Relaxed structures from a DFT study of these cases:
- a C vacancy with added 4 H near the interface of nitrided SiO2 on the polar faces of 4H-SiC
- a C vacancy near the interface of nitrided SiO2 on the polar faces of 4H-SiC

They can include metastable forms and reference structures, such as a clean host or a free molecule. Learned potentials proposed many of the starting structures, and made any amorphous part.

A periodic cell (C82H7N13O62Si122, charge +1, net moment 1 μB), relaxed in HSE06:
286
Lattice="11.0972 0 0 -0.4268 11.089 0 -0.4669 -0.38 26.8402" pbc="T T T"
C 7.985 0.7 0.553
C 2.028 2.061 0.723
C 3.287 7.29 0.697
C 0.202 7.945 0.686
C 10.128 2.939 0.811
C 6.336 6.515 0.76
N 5.005 1.376 0.941
C 1.214 5.06 0.873
N 8.37 8.785 0.903
N 5.405 9.564 0.884
N 10.541 10.969 0.911
N 7.094 3.607 0.99
N 4.195 4.283 0.989
N 9.245 5.823 1.025
N 2.449 10.248 0.956
Si 9.726 1.133 1.311
Si 5.026 7.852 1.291
Si 1.99 8.548 1.334
Si 10.043 9.286 1.299
Si 7.102 10.006 1.262
Si 1.575 0.324 1.361
Si 6.681 1.901 1.359
Si 3.759 2.588 1.369
Si 0.765 3.334 1.427
Si 8.774 4.135 1.442
Si 5.842 4.777 1.447
Si 2.947 5.515 1.431
Si 8.044 7.075 1.413
Si 4.139 10.757 1.369
Si -0.164 6.248 1.472
C 9.676 1.132 3.214
C 4.994 7.77 3.207
C 1.991 8.493 3.231
C 10.121 9.236 3.212
C 7.128 10.027 3.194
C 1.574 0.38 3.252
C 6.708 1.856 3.252
C 3.712 2.591 3.266
C 0.745 3.338 3.294
C 8.829 4.087 3.311
C 5.855 4.827 3.315
C 2.884 5.56 3.3
C -0.124 6.286 3.323
C 7.977 7.056 3.29
C 4.142 10.731 3.256
Si 8.837 10.486 3.843
Si 6.277 0.139 3.876
Si 3.287 0.87 3.882
Si 0.289 1.611 3.866
Si 8.404 2.352 3.89
Si 5.424 3.088 3.901
Si 2.452 3.826 3.912
Si 10.546 4.56 3.923
Si 7.555 5.328 3.926
Si 4.583 6.062 3.908
Si 1.588 6.778 3.896
Si 9.688 7.537 3.906
Si 6.698 8.297 3.863
Si 3.711 9.002 3.856
Si 0.717 9.735 3.859
C 0.28 1.622 5.749
C 6.28 0.138 5.781
C 3.288 0.873 5.778
C 8.406 2.352 5.785
C 5.429 3.092 5.795
C 2.446 3.829 5.801
C 10.547 4.568 5.807
C 7.556 5.324 5.81
C 4.579 6.062 5.8
C 1.584 6.773 5.782
C 9.688 7.536 5.798
C 6.695 8.282 5.776
C 3.713 9 5.766
C 0.724 9.733 5.755
C 8.837 10.479 5.755
Si 1.555 0.39 6.326
Si 9.684 1.112 6.381
Si 6.706 1.861 6.41
Si 3.725 2.596 6.407
Si 0.733 3.333 6.401
Si 8.831 4.083 6.402
Si 5.851 4.822 6.42
Si 2.876 5.557 6.407
Si -0.129 6.3 6.403
Si 7.979 7.049 6.416
Si 4.996 7.782 6.412
Si 2.003 8.49 6.367
Si 10.119 9.258 6.402
Si 7.132 9.997 6.401
Si 4.148 10.729 6.382
C 1.54 0.399 8.181
C 9.684 1.109 8.268
C 6.706 1.862 8.306
C 3.729 2.596 8.299
C 0.738 3.331 8.296
C 8.829 4.09 8.28
C 5.848 4.819 8.315
C 2.88 5.556 8.294
C -0.128 6.306 8.289
C 7.985 7.045 8.315
C 4.995 7.777 8.316
C 2.003 8.477 8.258
C 10.127 9.263 8.309
C 7.131 9.996 8.302
C 4.14 10.726 8.301
Si 2.376 10.241 8.696
Si -0.122 -0.094 8.918
Si 7.987 0.632 8.928
Si 5.002 1.368 8.931
Si 2.029 2.061 8.876
Si 10.091 2.839 8.861
Si 7.135 3.594 8.931
Si 4.145 4.321 8.947
Si 1.166 5.089 8.886
Si 9.272 5.805 8.927
Si 6.277 6.543 8.943
Si 3.291 7.274 8.938
Si 0.303 8.02 8.934
Si 8.421 8.771 8.937
Si 5.43 9.493 8.941
H 1.951 10.284 10.105
C 10.089 2.837 10.714
H 3.13 10.484 10.746
C -0.151 -0.079 10.842
C 7.986 0.638 10.832
C 5.041 1.399 10.837
C 2.058 2.003 10.763
C 7.158 3.611 10.829
C 1.175 5.09 10.755
C 9.285 5.805 10.833
C 6.287 6.538 10.842
C 8.45 8.77 10.835
C 4.154 4.304 10.861
C 3.302 7.233 10.859
C 0.305 8.021 10.857
C 5.491 9.466 10.852
Si 0.734 3.315 11.153
H 3.027 9.58 11.316
Si 9.684 1.16 11.442
Si 8.879 4.073 11.44
Si 8.003 7.045 11.439
Si 6.739 1.902 11.45
Si 3.712 2.58 11.48
Si 5.874 4.817 11.483
Si 2.852 5.499 11.504
Si -0.115 6.26 11.496
Si 5.011 7.739 11.505
Si 10.135 9.284 11.486
Si 7.18 9.991 11.461
Si 4.405 10.786 11.548
Si 1.966 8.317 11.608
Si 1.423 0.471 11.673
H 1.685 10.206 11.655
C 0.736 3.315 12.881
C 9.722 1.181 13.344
C 6.689 1.888 13.319
C 8.007 7.061 13.302
C 7.122 10.012 13.35
C 3.689 2.608 13.385
C 8.907 4.055 13.357
C 5.911 4.829 13.395
C 2.828 5.493 13.438
C -0.122 6.253 13.446
C 4.976 7.717 13.421
C 1.962 8.445 13.449
C 10.123 9.316 13.397
C 4.144 10.711 13.385
C 1.549 0.454 13.62
Si 8.408 2.367 13.94
Si 2.208 3.733 13.898
Si -0.375 4.393 13.898
Si 7.669 5.335 13.928
Si 6.28 0.17 13.983
Si 3.33 0.902 14.043
Si 0.33 1.871 13.966
Si 5.427 3.13 14.005
Si 9.682 7.583 13.97
Si 6.711 8.263 13.977
Si 3.693 8.963 13.959
Si 8.812 10.562 13.961
Si 4.559 5.952 14.065
Si 1.563 6.697 14.14
Si 0.71 9.737 14.127
C 0.718 3.347 15.202
O 7.962 5.456 15.536
H 6.718 8.26 15.456
O 8.402 2.203 15.575
O 3.488 8.929 15.576
O 8.566 10.753 15.59
N 6.322 0.424 15.71
O 3.664 0.969 15.652
O 4.553 5.671 15.698
N 9.513 7.774 15.678
N 5.384 3.11 15.759
N 1.633 6.765 15.9
N 0.743 9.404 15.852
Si 7.944 0.769 16.215
Si 5.077 1.478 16.316
H 0.698 3.34 16.289
Si 2.137 8.411 16.322
Si 8.987 6.32 16.444
Si 5.016 4.499 16.75
O 10.351 5.44 16.715
Si -0.619 8.762 16.729
Si 0.601 6.238 17.216
O 6.126 5.183 17.716
O 8.213 6.782 17.75
O 0.025 7.668 17.745
O 7.93 0.881 17.787
O 3.923 3.929 17.839
O 2.595 8.399 17.841
O 9.774 9.689 17.842
O 4.926 1.532 17.924
Si 6.876 6.355 18.538
O 1.151 5.639 18.633
O 5.956 7.676 18.703
O 0.282 0.653 18.83
Si 3.998 2.59 18.768
O 2.523 1.972 18.951
Si 10.016 10.475 19.233
Si 7.624 0.381 19.288
O 6.032 10.339 19.312
Si 2.468 8.846 19.376
O 2.064 10.408 19.367
Si 1.725 0.733 19.569
Si 5.537 8.843 19.749
O 9.002 -0.254 19.789
O 7.447 5.81 19.935
O 3.949 8.782 20.001
O 7.41 1.724 20.149
O 10.143 6.207 20.135
Si 0.681 6.367 20.051
O 1.432 7.826 20.102
O 4.611 2.804 20.233
O -0.373 9.822 20.572
Si 8.806 5.509 20.762
O 8.921 3.883 20.862
O 6.229 8.464 21.147
O 1.429 0.868 21.166
Si 7.913 2.705 21.348
O 1.192 5.65 21.41
Si 5.122 2.617 21.753
Si 0.214 10.69 21.836
O 6.542 3.383 21.899
O 5.431 1.079 22.171
O 8.567 6.116 22.228
O 7.617 10.419 22.168
O 8.639 1.837 22.507
Si 6.618 9.209 22.509
O 10.532 0.073 22.774
O 3.985 3.126 22.762
O 1.261 9.925 22.805
Si 8.975 0.334 23.008
Si 1.293 5.776 23.013
O 5.33 9.817 23.259
O 7.343 8.154 23.445
Si 5.286 0.238 23.545
Si 7.73 6.603 23.498
O 2.341 6.916 23.459
O 1.834 4.368 23.556
O 6.397 5.705 23.684
O -0.096 6.117 23.752
O 3.729 0.213 23.888
Si 3.187 3.664 24.045
Si 2.035 10.361 24.166
O 8.626 0.017 24.574
O 4.583 7.318 24.697
O 6.144 0.867 24.788
O 4.197 4.683 24.789
Si 5.291 5.865 24.837
O 8.637 6.534 24.813
Si 2.989 7.525 24.796
O 2.556 9.054 24.935
O 1.511 0.139 25.134
O 2.652 2.538 25.078
Si 10.122 6.049 25.105
O -0.049 2.17 25.225
O 8.274 2.365 25.365
Si 7.604 0.865 25.515
O 9.976 4.472 25.486
Si 1.428 1.659 25.684
Si 9.735 2.913 25.832
O 2.538 6.713 26.137
O -0.298 7.139 26.138
O 6.11 5.871 26.224
H 0.788 4.69 26.624

A periodic cell (C82H7N13O62Si122, charge +1, net moment 1 μB), relaxed in HSE06:
286
Lattice="11.0972 0 0 -0.4268 11.089 0 -0.4669 -0.38 26.8402" pbc="T T T"
C 7.988 0.701 0.55
C 2.03 2.062 0.723
C 3.289 7.292 0.697
C 0.206 7.946 0.686
C 10.13 2.94 0.81
C 6.34 6.518 0.759
N 5.008 1.379 0.938
C 1.216 5.062 0.875
N 8.375 8.785 0.9
N 5.408 9.566 0.881
N 10.543 10.97 0.91
N 7.097 3.611 0.986
N 4.196 4.287 0.989
N 9.249 5.825 1.027
N 2.451 10.25 0.955
Si 9.728 1.134 1.31
Si 5.029 7.854 1.289
Si 1.992 8.55 1.334
Si 10.046 9.287 1.3
Si 7.106 10.007 1.258
Si 1.577 0.325 1.361
Si 6.684 1.905 1.354
Si 3.761 2.591 1.367
Si 0.766 3.335 1.427
Si 8.777 4.137 1.441
Si 5.844 4.779 1.445
Si 2.948 5.518 1.433
Si 8.048 7.077 1.413
Si 4.141 10.758 1.366
Si -0.16 6.251 1.475
C 9.68 1.133 3.213
C 6.713 1.86 3.245
C 4.996 7.771 3.205
C 1.993 8.495 3.232
C 10.126 9.238 3.214
C 7.134 10.027 3.187
C 1.577 0.38 3.251
C 3.715 2.595 3.262
C 0.747 3.339 3.294
C 8.832 4.088 3.31
C 5.857 4.829 3.313
C 2.884 5.564 3.303
C -0.12 6.289 3.327
C 7.98 7.057 3.29
C 4.146 10.733 3.253
Si 8.841 10.486 3.843
Si 6.287 0.142 3.863
Si 3.29 0.873 3.876
Si 0.293 1.612 3.866
Si 8.408 2.353 3.889
Si 5.428 3.089 3.898
Si 2.454 3.829 3.911
Si 10.547 4.562 3.922
Si 7.558 5.329 3.926
Si 4.585 6.063 3.908
Si 1.591 6.785 3.905
Si 9.69 7.54 3.908
Si 6.699 8.298 3.861
Si 3.711 9.002 3.854
Si 0.721 9.737 3.863
C 6.297 0.141 5.757
C 3.294 0.875 5.768
C 0.285 1.622 5.75
C 8.413 2.351 5.787
C 5.433 3.091 5.792
C 2.447 3.831 5.799
C 10.547 4.572 5.804
C 7.557 5.324 5.81
C 4.58 6.061 5.8
C 1.587 6.785 5.799
C 9.688 7.539 5.799
C 6.695 8.281 5.775
C 3.714 9 5.763
C 0.727 9.736 5.763
C 8.842 10.478 5.756
Si 1.564 0.392 6.33
Si 4.169 10.734 6.348
Si 9.691 1.11 6.385
Si 6.711 1.858 6.406
Si 3.728 2.596 6.402
Si 0.732 3.338 6.396
Si 8.833 4.083 6.401
Si 5.852 4.821 6.418
Si 2.876 5.558 6.41
Si -0.13 6.303 6.404
Si 7.979 7.049 6.416
Si 4.994 7.781 6.411
Si 2.008 8.506 6.393
Si 10.121 9.259 6.405
Si 7.135 9.997 6.395
C 1.556 0.402 8.188
C 4.185 10.734 8.228
C 9.696 1.099 8.276
C 6.711 1.857 8.305
C 3.731 2.594 8.293
C 0.73 3.338 8.285
C 8.826 4.085 8.279
C 5.846 4.816 8.313
C 2.875 5.557 8.297
C -0.133 6.307 8.288
C 7.981 7.044 8.316
C 4.99 7.773 8.316
C 2.008 8.513 8.316
C 10.127 9.261 8.314
C 7.133 9.991 8.3
Si 2.443 10.29 8.695
Si -0.095 -0.103 8.921
Si 7.993 0.624 8.927
Si 5.003 1.355 8.918
Si 2.023 2.082 8.871
Si 10.091 2.835 8.86
Si 7.13 3.587 8.93
Si 4.144 4.317 8.944
Si 1.159 5.091 8.885
Si 9.264 5.799 8.927
Si 6.273 6.541 8.942
Si 0.29 8.015 8.944
Si 8.417 8.77 8.937
Si 5.423 9.493 8.924
Si 3.287 7.27 8.951
H 2.459 10.678 10.1
C 2.025 2.103 10.746
C 10.079 2.827 10.714
C 7.999 0.622 10.832
C 4.992 1.344 10.831
C 7.13 3.583 10.829
C 1.155 5.103 10.756
C 9.251 5.777 10.832
C 6.273 6.535 10.841
C 8.428 8.774 10.838
C 5.427 9.467 10.842
C -0.05 -0.11 10.855
C 4.154 4.296 10.859
C 3.286 7.198 10.87
C 0.236 7.961 10.864
H 2.083 9.56 10.89
Si 0.711 3.349 11.155
H 3.022 9.592 11.313
Si 9.716 1.142 11.445
Si 6.711 1.867 11.448
Si 8.85 4.047 11.439
Si 7.988 7.039 11.439
Si 3.701 2.584 11.47
Si 5.864 4.809 11.482
Si 2.848 5.477 11.499
Si -0.159 6.227 11.5
Si 4.987 7.728 11.503
Si 10.129 9.272 11.496
Si 7.143 9.993 11.466
Si 1.913 8.202 11.596
Si 4.279 10.756 11.575
H 2.898 -0.061 11.652
Si 1.51 0.571 11.675
C 0.716 3.314 12.886
C 9.718 1.168 13.342
C 6.676 1.875 13.318
C 7.994 7.052 13.302
C 3.676 2.597 13.383
C 8.892 4.043 13.356
C 5.899 4.822 13.393
C 2.815 5.484 13.438
C 4.964 7.709 13.419
C 1.954 8.456 13.419
C 10.11 9.306 13.399
C 7.109 10.003 13.352
C 4.155 10.707 13.433
C -0.14 6.241 13.451
C 1.544 0.447 13.624
Si 8.398 2.355 13.933
Si 2.194 3.725 13.9
Si -0.392 4.383 13.909
Si 7.657 5.325 13.928
Si 6.277 0.161 13.999
Si 0.318 1.862 13.968
Si 5.416 3.122 14.004
Si 9.668 7.575 13.972
Si 6.698 8.254 13.977
Si 3.687 8.959 13.957
Si 8.801 10.551 13.96
Si 3.329 0.893 14.069
Si 4.548 5.945 14.064
Si 1.551 6.692 14.132
Si 0.696 9.736 14.114
C 0.708 3.333 15.208
O 7.952 5.45 15.536
H 6.704 8.251 15.455
O 8.404 2.195 15.569
O 3.47 8.908 15.57
O 8.561 10.745 15.589
N 6.326 0.425 15.725
O 3.659 0.979 15.677
O 4.544 5.669 15.698
N 9.499 7.77 15.679
N 5.382 3.11 15.759
N 0.732 9.398 15.84
N 1.619 6.762 15.891
Si 7.948 0.767 16.22
Si 5.081 1.481 16.327
H 0.692 3.32 16.295
Si 2.121 8.405 16.321
Si 8.977 6.315 16.444
Si 5.011 4.499 16.749
O 10.342 5.435 16.713
Si -0.629 8.761 16.723
Si 0.592 6.235 17.211
O 6.12 5.182 17.716
O 0.019 7.667 17.738
O 7.947 0.884 17.792
O 3.918 3.929 17.839
O 8.209 6.777 17.752
O 2.585 8.397 17.838
O 9.773 9.69 17.841
O 4.937 1.54 17.936
Si 6.871 6.352 18.54
O 1.145 5.638 18.628
O 5.954 7.675 18.703
O 0.281 0.653 18.83
Si 3.999 2.594 18.773
O 2.525 1.971 18.952
Si 10.017 10.473 19.233
Si 7.628 0.38 19.289
O 6.034 10.339 19.307
Si 2.465 8.845 19.373
O 2.063 10.408 19.365
Si 1.725 0.732 19.568
Si 5.536 8.844 19.746
O 9.003 -0.259 19.793
O 7.442 5.808 19.937
Si 0.678 6.366 20.049
O 3.947 8.783 19.994
O 10.14 6.207 20.133
O 1.43 7.824 20.099
O 7.412 1.722 20.151
O 4.608 2.813 20.238
O -0.369 9.821 20.57
Si 8.804 5.508 20.762
O 8.921 3.882 20.86
O 6.225 8.468 21.146
O 1.429 0.867 21.165
Si 7.915 2.704 21.348
O 1.19 5.651 21.409
Si 5.124 2.619 21.756
Si 0.215 10.689 21.835
O 6.545 3.383 21.901
O 5.431 1.079 22.17
O 8.568 6.115 22.228
O 7.615 10.421 22.169
O 8.643 1.837 22.508
Si 6.617 9.21 22.509
O 10.532 0.069 22.772
O 3.989 3.128 22.767
O 1.264 9.925 22.804
Si 8.976 0.333 23.008
Si 1.293 5.776 23.012
O 5.329 9.818 23.26
O 7.344 8.154 23.442
Si 5.286 0.239 23.545
Si 7.73 6.603 23.497
O 2.341 6.918 23.458
O 1.836 4.37 23.554
O 6.398 5.705 23.684
O -0.095 6.117 23.752
O 3.73 0.216 23.889
Si 3.188 3.667 24.048
Si 2.037 10.362 24.166
O 8.629 0.017 24.574
O 4.584 7.32 24.695
O 6.147 0.868 24.786
O 4.198 4.687 24.791
Si 5.292 5.868 24.837
O 8.638 6.537 24.812
Si 2.989 7.526 24.796
O 2.556 9.056 24.934
O 1.512 0.14 25.133
O 2.652 2.541 25.079
Si 10.123 6.051 25.105
O -0.047 2.172 25.224
O 8.276 2.366 25.363
Si 7.607 0.866 25.514
O 9.977 4.474 25.486
Si 1.428 1.66 25.684
Si 9.737 2.914 25.831
O 2.539 6.715 26.137
O -0.297 7.14 26.138
O 6.113 5.875 26.223
H 0.789 4.693 26.626

A periodic cell (C82H7N13O62Si122), relaxed in HSE06:
286
Lattice="11.0972 0 0 -0.4268 11.089 0 -0.4669 -0.38 26.8402" pbc="T T T"
C 7.985 0.699 0.548
C 2.027 2.06 0.72
C 3.286 7.29 0.695
C 0.202 7.944 0.684
C 10.127 2.938 0.808
C 6.335 6.516 0.757
N 5.005 1.376 0.934
C 1.212 5.06 0.87
N 8.371 8.784 0.897
N 5.404 9.564 0.878
N 10.541 10.968 0.906
N 7.093 3.608 0.982
N 4.193 4.283 0.983
N 9.244 5.823 1.019
N 2.448 10.248 0.95
Si 9.726 1.132 1.313
Si 5.025 7.852 1.293
Si 1.989 8.548 1.335
Si 10.042 9.286 1.301
Si 7.102 10.004 1.262
Si 1.574 0.322 1.363
Si 6.68 1.902 1.356
Si 3.759 2.589 1.37
Si 0.763 3.333 1.429
Si 8.772 4.135 1.441
Si 5.84 4.777 1.446
Si 2.945 5.515 1.431
Si 8.044 7.075 1.413
Si 4.138 10.756 1.369
Si -0.165 6.248 1.473
C 1.574 0.378 3.248
C 9.677 1.131 3.212
C 6.708 1.857 3.244
C 4.992 7.77 3.203
C 1.989 8.493 3.228
C 10.121 9.236 3.21
C 7.128 10.026 3.187
C 3.712 2.591 3.26
C 0.744 3.336 3.291
C 8.828 4.087 3.305
C 5.854 4.827 3.31
C 2.882 5.561 3.296
C -0.125 6.286 3.32
C 7.976 7.056 3.286
C 4.142 10.731 3.251
Si 8.836 10.485 3.846
Si 6.28 0.14 3.871
Si 3.286 0.87 3.883
Si 0.291 1.609 3.871
Si 8.404 2.352 3.89
Si 5.424 3.088 3.901
Si 2.452 3.826 3.913
Si 10.544 4.56 3.923
Si 7.554 5.328 3.927
Si 4.581 6.061 3.91
Si 1.587 6.779 3.901
Si 9.686 7.537 3.908
Si 6.696 8.297 3.864
Si 3.709 9.002 3.857
Si 0.717 9.735 3.864
C 6.286 0.139 5.765
C 3.289 0.872 5.771
C 0.285 1.617 5.751
C 8.408 2.351 5.781
C 5.429 3.091 5.79
C 2.445 3.829 5.796
C 10.544 4.568 5.8
C 7.554 5.324 5.806
C 4.577 6.061 5.796
C 1.583 6.776 5.782
C 9.686 7.536 5.794
C 6.692 8.281 5.772
C 3.711 8.999 5.76
C 0.723 9.732 5.755
C 8.836 10.478 5.752
Si 1.562 0.384 6.344
Si 9.685 1.11 6.386
Si 6.706 1.859 6.411
Si 3.725 2.594 6.409
Si 0.73 3.334 6.4
Si 8.83 4.083 6.403
Si 5.849 4.821 6.422
Si 2.873 5.557 6.412
Si -0.131 6.301 6.406
Si 7.976 7.049 6.418
Si 4.992 7.782 6.417
Si 2.002 8.494 6.382
Si 10.118 9.257 6.408
Si 7.13 9.997 6.402
Si 4.156 10.731 6.372
C 1.555 0.389 8.201
C 9.687 1.105 8.265
C 6.705 1.86 8.301
C 3.729 2.594 8.292
C 0.731 3.334 8.282
C 8.824 4.089 8.275
C 5.844 4.819 8.31
C 2.875 5.556 8.291
C -0.133 6.307 8.283
C 7.98 7.046 8.311
C 4.989 7.777 8.313
C 2.001 8.487 8.269
C 10.124 9.261 8.306
C 7.128 9.994 8.298
C 4.162 10.73 8.258
Si 2.419 10.246 8.719
Si -0.114 -0.099 8.926
Si 7.987 0.629 8.929
Si 4.999 1.357 8.935
Si 2.025 2.071 8.879
Si 10.089 2.838 8.859
Si 7.129 3.59 8.932
Si 4.14 4.319 8.948
Si 1.16 5.09 8.886
Si 9.267 5.804 8.928
Si 6.27 6.545 8.944
Si 0.298 8.019 8.946
Si 8.416 8.773 8.939
Si 5.42 9.497 8.944
Si 3.282 7.274 8.953
H 2.323 10.325 10.161
C 2.025 2.059 10.743
C 10.079 2.838 10.708
C 1.161 5.097 10.749
C -0.118 -0.079 10.835
C 7.989 0.635 10.827
C 5.014 1.356 10.832
C 7.14 3.597 10.826
C 9.27 5.798 10.829
C 6.275 6.541 10.838
C 8.43 8.778 10.834
C 5.437 9.486 10.847
C 4.146 4.306 10.857
C 3.274 7.236 10.862
C 0.29 7.999 10.857
Si 0.723 3.33 11.145
Si 9.701 1.151 11.432
Si 6.709 1.874 11.441
Si 8.863 4.065 11.432
Si 7.993 7.047 11.433
H 3.112 9.55 11.413
H 3.1 0.096 11.541
Si 3.7 2.574 11.459
Si 5.863 4.815 11.475
Si 2.843 5.513 11.49
Si -0.123 6.264 11.486
Si 4.984 7.747 11.491
Si 10.136 9.284 11.474
Si 7.139 10 11.456
Si 1.524 0.449 11.637
Si 1.973 8.403 11.604
H 1.484 9.972 11.567
Si 4.223 10.739 11.579
C 0.73 3.314 12.873
C 9.726 1.174 13.332
C 6.688 1.879 13.316
C 8.903 4.05 13.348
C 8.004 7.056 13.297
C 7.124 10.008 13.347
C 3.687 2.594 13.375
C 5.906 4.825 13.387
C 2.824 5.485 13.432
C -0.127 6.245 13.442
C 4.972 7.714 13.414
C 10.127 9.309 13.39
C 1.969 8.432 13.466
C 4.175 10.703 13.452
C 1.564 0.437 13.604
Si 0.341 1.854 13.941
Si 8.41 2.36 13.923
Si 2.208 3.724 13.884
Si -0.377 4.384 13.89
Si 7.665 5.329 13.917
Si 8.817 10.556 13.947
Si 6.285 0.161 13.991
Si 5.423 3.122 13.99
Si 9.683 7.578 13.958
Si 6.706 8.259 13.965
Si 3.696 8.961 13.976
Si 3.341 0.885 14.054
Si 4.554 5.951 14.051
Si 1.563 6.694 14.127
Si 0.72 9.729 14.114
C 0.719 3.329 15.191
H 6.716 8.254 15.445
O 7.954 5.452 15.53
O 8.416 2.205 15.564
O 3.502 8.894 15.599
O 8.577 10.752 15.582
N 6.341 0.431 15.724
O 3.665 0.985 15.672
O 4.553 5.674 15.691
N 9.514 7.766 15.673
N 5.388 3.112 15.752
N 1.622 6.749 15.898
N 0.744 9.396 15.854
Si 7.962 0.774 16.206
Si 5.089 1.481 16.313
H 0.702 3.318 16.278
Si 2.132 8.393 16.312
Si 8.983 6.314 16.431
Si 5.013 4.498 16.732
O 10.34 5.427 16.722
Si -0.617 8.753 16.72
Si 0.593 6.229 17.207
O 6.118 5.178 17.715
O 8.212 6.775 17.744
O 0.013 7.656 17.748
O 7.968 0.887 17.784
O 3.92 3.93 17.832
O 2.578 8.379 17.842
O 9.775 9.679 17.841
O 4.946 1.542 17.928
Si 6.873 6.351 18.524
O 1.143 5.633 18.633
O 5.956 7.674 18.696
O 0.282 0.65 18.828
Si 4.003 2.592 18.756
O 2.53 1.966 18.945
Si 10.016 10.469 19.224
Si 7.635 0.381 19.272
O 6.04 10.339 19.297
Si 2.466 8.838 19.367
O 2.063 10.402 19.366
Si 1.728 0.729 19.559
Si 5.538 8.845 19.733
O 9.006 -0.258 19.793
O 7.44 5.811 19.93
Si 0.676 6.367 20.042
O 3.95 8.786 19.99
O 7.41 1.718 20.144
O 10.137 6.211 20.137
O 1.433 7.823 20.11
O 4.604 2.811 20.23
O -0.372 9.82 20.568
Si 8.799 5.509 20.753
O 8.917 3.882 20.853
O 6.227 8.471 21.136
O 1.431 0.868 21.158
Si 7.912 2.701 21.338
O 1.183 5.647 21.406
Si 5.119 2.617 21.744
Si 0.215 10.691 21.827
O 6.541 3.38 21.893
O 5.427 1.078 22.164
O 8.561 6.107 22.224
O 7.618 10.418 22.169
O 8.639 1.837 22.501
Si 6.616 9.208 22.499
O 10.534 0.075 22.767
O 3.987 3.126 22.76
O 1.262 9.928 22.8
Si 8.977 0.335 23.004
Si 1.286 5.775 23.006
O 5.328 9.817 23.252
O 7.337 8.149 23.434
Si 5.287 0.238 23.539
O 1.833 4.368 23.549
Si 7.726 6.599 23.492
O 2.332 6.917 23.455
O 6.394 5.701 23.681
O -0.101 6.114 23.749
O 3.73 0.214 23.886
Si 3.185 3.664 24.041
Si 2.035 10.363 24.161
O 8.63 0.018 24.57
O 4.579 7.318 24.68
O 6.149 0.865 24.779
O 4.193 4.685 24.784
Si 5.287 5.867 24.834
O 8.634 6.535 24.806
Si 2.985 7.525 24.791
O 2.554 9.055 24.927
O 1.51 0.141 25.128
O 2.648 2.538 25.071
Si 10.118 6.048 25.104
O -0.05 2.171 25.221
O 8.274 2.364 25.359
Si 7.607 0.864 25.515
O 9.972 4.471 25.48
Si 1.426 1.659 25.685
Si 9.734 2.912 25.832
O 2.54 6.715 26.132
O -0.301 7.139 26.133
O 6.104 5.878 26.219
H 0.786 4.689 26.622
